Calculated properties

Compound & Symmetry & Case & measured & Theory & Calculated minimum direct band gap [eV] \\
\hline
barium rhenium hydride (Ba2ReH7) & Cm & - & - & HSE06 & 2.611 \\
MgSe & P42/mnm & +0.8% biaxial strain in the (100) plane & unstrained MgSe (zinc blende, F-43m): band gap 4.05 eV (300 K) & evGW@r2SCAN & 4.872 \\